{"compound": "2H-aluminum nitride", "system": "Zr_Al–Ge_Al center, charge -1, spin 1/2, about Cs symmetry, nucleus: N with 3 Al at 1.85 to 1.89 Å and 1 Zr at 2.14 Å, 2.14 Å from the atom with the most spin, mean of 2 alike", "method": "r2SCAN on HSE06 geometries", "CQ(¹⁴N) [MHz]": -0.81, "spin-up minus spin-down electron count in the atom's Voronoi cell [electrons]": 0.043}
{"compound": "otherwise clean pseudomorphic Si0.5Ge0.5(001)-2×1 on Si (−2.0% in-plane strain)", "system": "reaction Si2H5* → SiH2* + SiH3* (decomposition of an adsorbed fragment; the group's SiH3 moves to a surface Si atom that is two bonds from its site, and its Si atom bonds to a surface Ge atom that is two bonds from its site) at the two atoms of one dimer (Si-Si2H5 and Si-H), in-plane supercell area 2.36 nm²", "method": "r2SCAN+rVV10", "remark": "one random arrangement of the alloy; the reference surface isn't in its lowest form", "ZPVE correction to the barrier height, referenced to the path's starting point [eV]": -0.08}
{"compound": "InGaZnO4", "space_group": "P2/m", "system": "W on In's site next to interstitial O, with its cations ordered, on the In site with 6 O neighbours at a mean 2.19 Å, net spin 0 μB at charge +1 and 1 μB at charge 0, in a metastable form at charge +1", "method": "HISS", "remark": "such values missed their lab check", "PL band width W(0 K) for hole capture by the 0 state [eV]": 0.49}
{"compound": "free-standing brookite TiO2 nanosheet with (111) faces and 6 cation layers", "system": "indexed with a = 9.2 Å, b = 5.4 Å, c = 5.1 Å, no adsorbates", "method": "one-shot HSE06 on r2SCAN+rVV10 orbitals and geometries", "remark": "not checked against measurements", "surface formation energy (mean of both faces) [J m⁻²]": 0.9}
{"compound": "polar orthorhombic (Pca21) HfO2 with Nd on 6.25% of the cation sites and compensating vacancies on 1.56% of the O sites", "system": "clamped to the polar phase's (001) plane at -2% biaxial strain, in its own lowest orientation, one quasi-random Hf30Nd2O63 cell", "method": "HSE06 on r2SCAN+rVV10 geometries", "remark": "not checked against measurements", "relative energy with respect to the ferroelectric Pca2_1 film [meV per formula unit]": -33.5}
{"compound": "single Al atom adsorbed at an A-type, square-microfaceted step of Pd(111)", "method": "GGA-PBEsol", "remark": "the adatom is metastable, as it's lower once it enters or rearranges the surface", "nearest-neighbour distance to Pd at the foot of the step [Å]": 2.40, "Bader charge at the foot of the step [e]": 1.56, "Hirshfeld spin moment, absolute value, at the step's foot [Bohr magnetons]": 0.00}
{"compound": "low quartz (silica)", "system": "Na_i–Sn_Si center, charge 0, spin 1/2, about C1 symmetry, nucleus: Si with 4 O at 1.60 to 1.63 Å, 3.11 Å from the atom with the most spin", "method": "PBEsol on HSE06 geometries", "remark": "the isotropic part lacks core polarization", "²⁹Si isotropic hyperfine coupling constant [MHz]": 6.61, "axial component b of the ²⁹Si hyperfine tensor (A∥ = a + 2b) [MHz]": -0.57}
{"compound": "fluorinated bixbyite Y2O3(111), F areal density 3.1 × 10¹⁴ cm⁻²", "system": "ligand transfer F* + Al(CH3)3 → CH3* + AlF(CH3)2, which hands CH3 to a top Y atom (originally bonded to 3 O and 3 F), 1.94 nm² slab cell", "method": "HSE06-D3(BJ)//r2SCAN+rVV10", "remark": "r2SCAN+rVV10 missed its lab check on barriers; a higher saddle may lie on the way; a lower path may exist; the barrier may be largely the molecule's release from another site; the saddle may be that of another motion", "transition state energy with respect to the separated reactants [eV]": 0.21, "reverse barrier from the adsorbed products [eV]": 2.34}
{"compound": "Si2H6 on Ni/Si-terminated NiSi(111) + 0.6 iPr-dad/nm² precoverage", "system": "1.54 nm² cell, iPr-dad: 1,4-diisopropyl-1,4-diazabutadiene", "method": "rev-vdW-DF2", "remark": "this method missed its lab check on clean surfaces; an adsorbed state may be short-lived", "adsorption energy, with more negative values meaning stronger binding [eV]": -0.49}
{"compound": "vapor-phase ligand metathesis of AlH(CH3)2 with TiCl4 giving AlH(CH3)Cl and Ti(CH3)Cl3", "method": "ωB97M-V//ωB97X-D3(BJ)", "remark": "not checked against measurements", "ΔrH(298 K) [kJ mol⁻¹]": -21.4, "ΔrG(100 °C, 1 bar) [kJ mol⁻¹]": -26.4, "ΔrG(200 °C, 1 bar) [kJ mol⁻¹]": -28.3, "ΔrG(300 °C, 1 bar) [kJ mol⁻¹]": -30.2, "ΔrG(400 °C, 1 bar) [kJ mol⁻¹]": -32.3}
{"compound": "β-Si3N4(0001) with 6.0 NH2 and 6.0 NH per nm²", "system": "reaction N-H* + SiH3Me → N-SiH2Me* + H2 (first ligand exchange), 1.50 nm² cell", "method": "HSE06-D3(BJ)//r2SCAN+rVV10", "lowest unoccupied energy level of the product slab with respect to vacuum, without any gaseous by-product [eV]": -0.78}
{"compound": "bare m-ZrO2(001) surface", "system": "ordered monolayer of the phosphonic acid C10H6F17O3P (R-PO(OH)2 → RPO3H* + H*, R = 1H,1H,2H,2H-perfluorodecyl, H* on a surface anion), 1-molecule cell, 3.73 molecules/nm²", "method": "rev-vdW-DF2", "remark": "this kind of calculation missed its lab check; such tilts were far too large", "angle between the chain axis and the surface normal [deg]": 23}
{"compound": "β-Ga2O3", "space_group": "C2/m", "system": "Zr on Ga's site next to a vacancy of Ga, on the Ga site with 4 O neighbours at a mean 1.84 Å and the Ga site with 4 O neighbours at a mean 1.84 Å, net spin 1 μB at charge -1 and 0 μB at charge -2, in a metastable form at charge -1", "method": "DD-r2SCAN", "remark": "it has rearranged away from the named sites; one charge is never the lowest (negative U); such values missed their lab check", "ΔE_rel at q = -1, initial geometry q = -2 [eV]": 1.36, "Huang–Rhys S of the final charge state -1 after a vertical transition at the geometry of charge state -2": 34, "effective phonon energy ħΩ in charge state -1, along the -1/-2 configuration coordinate [meV]": 35, "ΔE_rel at q = -2, initial geometry q = -1 [eV]": 1.47, "Huang–Rhys S of the final charge state -2 after a vertical transition at the geometry of charge state -1": 34, "effective phonon energy ħΩ in charge state -2, along the -1/-2 configuration coordinate [meV]": 38}
{"compound": "gas-phase protolytic ligand exchange between YCl3 and (CH3)3CNH2 forming Y((CH3)3CNH)Cl2 and HCl", "method": "PBE0-D3(BJ)//ωB97X-D3(BJ)", "remark": "the same calculation in ωB97M-V missed its lab check on transition metals' reaction enthalpies", "ΔrH(298 K) [kJ mol⁻¹]": 110.0}
{"compound": "wurtzite gallium nitride", "space_group": "P6_3mc", "system": "K_Ga, charge 0, spin 1, about Cs symmetry, nucleus: Ga with 4 N at 1.92 to 1.94 Å, 1.94 Å from the atom with the most spin, mean of 2 alike", "method": "PBEsol on HSE06 geometries", "remark": "the isotropic part lacks core polarization", "Fermi contact term for ⁶⁹Ga [MHz]": -33.3, "b(⁶⁹Ga) (axial hf term, A∥ = a + 2b) [MHz]": -0.57}
{"compound": "pristine iridium (111) substrate", "system": "surface Ir atom (bonded to 9 Ir, and to Al of the adsorbate; level with the adsorbate-free surface's top heavy atom) beside intact adsorbed Al(NMe2)3, θ = 0.98 nm⁻²", "method": "r2SCAN ΔSCF on r2SCAN+rVV10 geometries", "remark": "its lab check passed, but had no case like this", "EB(Ir 4f7/2) (EF = 0, calibrated to one experimental line) [eV]": 60.28, "EB(Ir 4f7/2) − EB(substrate Ir 4f7/2) [eV]": -0.52, "Ir 4f7/2 CLS in the initial-state approximation, relative to the substrate peak [eV]": -0.63, "final-state relaxation term in BE(Ir 4f7/2) − BE(substrate Ir 4f7/2) [eV]": 0.11}
{"compound": "reactant complex of the gas-phase abstraction SiH(N(CH3)2)3 + OH → SiH(N(CH2)(CH3))(N(CH3)2)2 + H2O", "system": "spin doublet", "method": "PW6B95-D3(BJ)//ωB97X-D3(BJ)", "remark": "not checked against measurements", "enthalpy minus the summed enthalpies of the isolated reactants, all at 298 K [kJ mol⁻¹]": -35.3}
{"compound": "GeSe2 glass", "system": "reaction Se-Se + H2 → Se-H + H-Se of one molecule with one Se-Se bond, at one 2.31 Å bond picked for a low transition state and for a low product, with the attacked Se bonded to 1 Se and 1 Ge, and the leaving Se to 1 Se and 1 Ge at an angle of 100° to the bond, with the molecule beside it, before it reacts", "method": "r2SCAN+rVV10", "remark": "a learned potential made the glass", "partial charge of the attacked selenium from Bader analysis [e]": -0.17, "Bader effective charge of the departing Se atom [e]": -0.20, "Bader charge on the attacking H atom of the molecule [e]": -0.02, "AIM charge on the hydrogen atom being transferred [e]": 0.00}
{"compound": "TaN (tantalum nitride)", "space_group": "P-6m2", "system": "Ar_i, Ar on the N site with that N pushed off-site, p(Ar) = 1 bar, provided no compound forms", "method": "r2SCAN+rVV10 on rescaled r2SCAN geometries", "remark": "not checked against measurements; the small cell strains the interstitial, raising its energy; a lower, broken-up form of the interstitial isn't counted", "common logarithm of the equilibrium Ar-to-host atom ratio in solid solution at 100 °C": -236.9, "common logarithm of the equilibrium Ar-to-host atom ratio in solid solution at 400 °C": -134.4, "common logarithm of the equilibrium Ar-to-host atom ratio in solid solution at 800 °C": -86.9}
{"compound": "amorphous gallium zinc oxide with an atomic Ga:Zn ratio of 5:1", "system": "O atom (bonded to 2 Ga and 1 Zn; to 3 Ga and 1 Zn without the defect; 1.33 Å from the defect) at an O vacancy (charge +2; the missing O was bonded to 3 Ga and 1 Zn; nearest metals Ga at 1.9 Å, Ga at 2.3 Å, Zn at 2.5 Å, Ga at 2.8 Å and Ga at 3.0 Å)", "method": "r²SCAN", "remark": "such values missed their lab check; a learned potential made the glass; includes a lasting rearrangement of the glass", "¹⁷O quadrupole coupling constant (C_Q) [MHz]": 4.89, "electric-field-gradient (EFG) asymmetry η": 0.87}
{"compound": "short-circuited TiN(111)/wz-Al0.67Sc0.33N(0001)/TiN(111) heterostructure with each electrode terminated by its Ti plane", "system": "film 8 cation planes thick, ordered alloy, zigzag chains of the rarer cation, NaCl-structure TiN coherently strained to the film, abrupt single-domain model, Ru-substituted first metal plane of the top electrode, P away from the top interface", "method": "r2SCAN+rVV10", "remark": "the same calculation in HSE06 missed its lab check; the electrode is strained by up to 5.6%; an electrode reconstructed", "electron SBH at the interface on the tail side of the polarization vector [eV]": 1.70, "Φn (P pointing toward the interface) [eV]": 1.66, "p-type Schottky barrier with polarisation pointing away from the interface [eV]": 1.63, "hole barrier Φh at the interface with positive bound polarization charge [eV]": 1.66}
{"compound": "pristine Rh(111) slab", "system": "band of the symmetric C-H stretch of CH3 bonded to Al and Rh (one mode per cell) at the reacting site before the step Cl* + AlMe2* → AlMe2Cl (earlier: AlMe2Cl monomer dissociates at its bond to Cl), 1.0 nm² per periodic cell", "method": "rev-vdW-DF2", "remark": "not checked against measurements", "integrated IR absorption intensity per cell, polarised along the surface normal [km/mol]": 2.4}
{"compound": "tetragonal SrTiO3", "space_group": "I4/mcm", "system": "Os on Ti's site, charge 0, spin 1, about C1 symmetry, nucleus: Ti with 6 O at 1.89 to 2.02 Å, 3.94 Å from the atom with the most spin", "method": "HSE06", "remark": "hardly checked against measurements for such a metal; some of the distortion may be the host's own", "principal titanium-47 hyperfine parameter closest to zero [MHz]": 0.92, "⁴⁷Ti principal hyperfine coupling constant (intermediate in magnitude) [MHz]": 1.11, "principal value of A(⁴⁷Ti) with the largest magnitude [MHz]": 1.16, "core correction A1c to the isotropic ⁴⁷Ti HFCC [MHz]": 0.41}
{"compound": "reaction HiPr-amd* → iPr-amd* + H* on Al/Cu-terminated θ-CuAl2(101)", "system": "HiPr-amd: N,N'-diisopropylacetamidine, iPr-amd: N,N'-diisopropylacetamidinate", "method": "rev-vdW-DF2", "remark": "not checked against measurements", "ΔE of reaction with adsorbates at infinite separation [eV]": -0.39}
{"compound": "O vacancy with an extra NH near the interface between amorphous InGaZnO4 and its amorphous SiO2 overlayer (structural model 2)", "system": "1.3 Å into the a-InGaZnO4 from interface 2", "method": "r²SCAN", "remark": "one site in one model; one charge is only metastable; the glass itself may hold the carrier; the passivant doesn't stay bonded at the defect; the defect moves or rebonds away from this site; a nearby site is lower; a lower state of another sort isn't counted; includes a wider rearrangement of the stack; an unsure charge correction; the same calculation in HSE06 missed its lab check", "ε(+4/+3) − E_VBM, a-InGaZnO4 [eV]": 1.93}
{"compound": "amorphous indium zinc oxide with an atomic In:Zn ratio of 2:1", "system": "O atom (bonded to 1 In and 3 Zn; 3.51 Å from the defect) at interstitial H (charge +1; as a hydroxyl; nearest metals Zn at 2.4 Å, In at 2.5 Å, Zn at 2.5 Å, In at 2.9 Å and Zn at 3.1 Å)", "method": "r²SCAN", "remark": "not checked against measurements; a learned potential made the glass; without the cell's charged background, about 0.2 eV higher per unit of positive charge; with the core hole its sign may differ", "initial-state O 1s core-level shift (CLS) from the mean O binding energy in the defect-free film [eV]": 0.04, "initial-state O 1s core-level binding energy shift relative to the same atom in the defect-free structure [eV]": 0.14}
{"compound": "near-interfacial oxygen vacancy in the HfSiO4/Si(001) system", "system": "7.1 Å inside amorphous HfSiO4 from interface 1 between HfSiO4 and the upper (001) surface of Si, site with 2 Hf + 1 Si coordination", "method": "TASK", "remark": "one site in one model; a nearby site is lower; a lower state of another sort isn't counted; not converged with the cell's size; a lower structure may be missing; the same calculation in HSE06 missed its lab check", "U_eff = E(q+1) + E(q−1) − 2E(q) at q = +1 [eV]": -1.74}
{"compound": "m-hafnium oxide", "system": "W_Hf–Si_Hf center, total magnetic moment 2 μB for q = -2 and 1 μB for q = -3, metastable configuration at q = -2", "method": "HSE06", "remark": "the pair isn't bound at some charges", "configuration coordinate displacement ΔQ for the -2/-3 transition [amu^½ Å]": 1.83, "largest atomic displacement between the -2 and -3 charge states [Å]": 0.17}
{"compound": "the reaction SiH2Cl2* → SiH2Cl* + Cl* on Co/Si-terminated CoSi(100) precovered with 13.7 Si per nm²", "system": "1.17 nm² cell", "method": "harmonic transition-state theory on optB88-vdW//rev-vdW-DF2", "remark": "the same calculation in rev-vdW-DF2 missed its lab check on clean surfaces' barriers", "200 °C forward rate constant, log10(k/s⁻¹)": 5.0, "300 °C forward rate constant, log10(k/s⁻¹)": 6.2, "400 °C forward rate constant, log10(k/s⁻¹)": 7.1, "log10 of the backward rate constant in site⁻¹ s⁻¹ at 300 °C and unit coverages": -2.8, "log10 γ at 300 °C, γ = reaction probability per gas-surface collision": -5.5}
{"compound": "amorphous indium zinc oxide with an atomic In:Zn ratio of 1:5", "system": "O atom (bonded to 2 In and 2 Zn; 3.40 Å from the defect) at an O vacancy with one H 3.5 Å away (charge -1; as H on metal; the missing O was bonded to 1 In and 3 Zn; the metals nearest to the vacant site are In at 1.6 Å, Zn at 1.9 Å, Zn at 2.6 Å, Zn at 2.6 Å and Zn at 3.0 Å)", "method": "HSE06 on r2SCAN geometries", "remark": "such values missed their lab check; a learned potential made the glass; metals trap two of the electrons, and in HSE06 such forms are almost never as stable as charge +1; includes a lasting rearrangement of the glass", "¹⁷O quadrupole coupling constant (C_Q) [MHz]": 1.51}
{"compound": "Al2O3 (amorphous) on Ga2O3(-201) (β phase)", "system": "Ga atom (bonded to 5 O at 1.84 to 2.07 Å; 2.3 Å from the defect's centre; 6.9 Å into the β-Ga2O3 from the other interface) at an O vacancy (charge +2; 6.0 Å into the β-Ga2O3 from the interface) in a stack", "method": "PBEsol ΔSCF on HSE06 geometries", "remark": "atoms' shifts narrowly missed their lab check; one small model of the interface; the glass has partly ordered", "Ga 2p core-level binding-energy shift vs. the mean line in undefected β-Ga2O3 [eV]": 0.73, "initial-state part of the Ga 2p shift (relative to the mean line inside the β-Ga2O3 without the defect) [eV]": 0.84, "final-state (screening) part of the Ga 2p shift (relative to the mean line inside the β-Ga2O3 without the defect) [eV]": -0.11}
{"compound": "TiN", "space_group": "Fm-3m", "system": "Co on Ti's site at the coherent twin boundary through the cations on (111)", "method": "RPBE on r2SCAN geometries", "remark": "not checked against measurements", "E_seg at the site nearest the fault plane, negative for binding [eV]": 0.329, "minimum segregation energy among sites near the fault, negative if attractive [eV]": 0.024}